Computed values

Compound, Symmetry, System, Functional, Remark, Result
NaMoCl6, R-3, +3% uniaxial strain parallel to [0001], GGA-PBEsol, without LO-TO splitting, highest phonon wavenumber at q = 0 (without LO–TO splitting) 359 cm⁻¹
Ge5Si3, Pm, +2.4% biaxial strain in the (001) plane, GFN1-xTB (tight binding), -, V/N 24.2 Å³/atom
Ca4O4BrCl3, Cm, -, r²SCAN+D3(BJ), -, average distance between Cl and its 3 nearest neighbours 2.721 angstrom; average distance between Br and its 3 nearest neighbours 2.859 angstrom
ScGaSb2Te6, R3m, -, r²SCAN+rVV10, -, formation energy from the elements -0.45 eV/atom
Sr4SnSi2GeO12, P1, -, MACE-MPA-0 (machine-learned potential), -, V/N 15.7 Å³/atom
Rb2H2SSe, Pm, -, optB88-vdW, -, formation energy from the elements -0.94 eV/atom
Sc2SiGeSe6, R3, "(0001) in-plane biaxial strain of -4.5%, no out-of-plane cell relaxation", rVV10, -, lowest zone-center optical phonon frequency (negative if imaginary) 85.16 cm⁻¹
KRhSe2, P-3m1, -, HSE, -, ρ 5.425 g cm⁻³; mean nearest-neighbour distance 2.706 angstrom; unit-cell edge length a 3.816 angstrom; lattice parameter c 7.280 angstrom; avg. NN distance at the Se site (3 neighbors) 2.517 angstrom